Calculated properties

Crystal & Symmetry & Method & Formation energy [eV per atom] \\
\hline
Ba$_4$RhI$_4$ & #12 & r2SCAN+rVV10 & -1.48 \\